Calculated properties

When the (010) surface plane of B7Mg (#74) is calculated with DFT (r2SCAN), the γ_surf is 2.03 J/m2.
We ran r²SCANh on O32SiTi7Zn16 (#12) and found that its magnetic moment per atom is 0.00 μB/atom.
We ran RPBE on the (0001) surface plane of AlFe3Zr2 (#194) and found that its RPBE adsorption energy of O is -1.809 eV.
When the (110) surface plane of CuLi2Sn (#216) is calculated with DFT (r2SCAN), the work function is 4.00 eV.
We ran DFT (r2SCAN) on Ge4Mn4ThY (#123) and found that its bulk modulus B0 is 92 GPa.
When the (11-2) surface of PrIO5 (C2/c) is calculated with DFT (r2SCAN) (remark: 4f levels left out), the ionization energy is 6.89 eV.
We ran r²SCAN+U on double perovskite CrMn2O6Sb and found that its magnetic moment per atom is 0.00 μB/atom.
We ran hybrid DFT (HSE06) on C18F16 (#2) and found that its computed energy band gap is 3.53 eV.
We ran DFT (r2SCAN) on Cs3F7Ir (#127) and found that its D_calc is 5.32 g/cm3, its decomposition energy (negative if stable) is 1 meV/atom and its cohesive energy (E_coh) is 3.91 eV atom⁻¹.
We ran DFT (r2SCAN) on BN2Ti4 (#63) and found that its average surface energy γ_avg of the Wulff particle is 1.941 J/m2, its Wulff shape flatness is 1.02, its elongation of the crystal's equilibrium form is 1.01 and its 5 nm particle formation energy is -1.217 eV atom⁻¹.
We ran DFT (r2SCAN) on the neutral O vacancy (V_O) in spinel Na2O4W and found that its vacancy-induced change in total magnetic moment is 0.00 Bohr magnetons.
When CuMg2Pd5 (#55) is calculated with DFT (r2SCAN), the volume is 14.8 Å^3/atom.
When RaSrV4N8 (P-31m) is calculated with DFT (r2SCAN), the E_form is -1.16 eV atom⁻¹.
We ran DFT (r2SCAN) on BeCd4Te5 (#160) and found that its D_calc is 5.56 g/cm3, its decomposition energy (negative if stable) is 59 meV/atom and its cohesive energy (E_coh) is 2.43 eV atom⁻¹.
When a Mg-on-Sc substitution (Mg_Sc) in O6ScY3 (#206) is calculated with r²SCAN, against HSE06's band edges, the defect acceptor level above the valence band edge is 1.03 eV, the trap depth of the deepest defect level, relative to the nearest band edge is 1.03 eV, the peak emission energy Eem of the defect is 3.11 eV and the classical barrier for nonradiative carrier capture is 1.97 eV.
We ran hybrid DFT (HSE06) on Cd3S2Se (#43) and found that its computed Eg (direct) is 1.89 eV.